DFT results

crystal optics for second-harmonic generation (r2SCAN+D4's bands, shifted to HSE06's gap) gives ZnB2O4 (space group C2) (wavelength: 532) a walk-off of the best phase-matched direction at 532 nm of 3.4 degrees, a birefringence at 532 nm of 0.106 and a shortest phase-matched harmonic of 211 nm.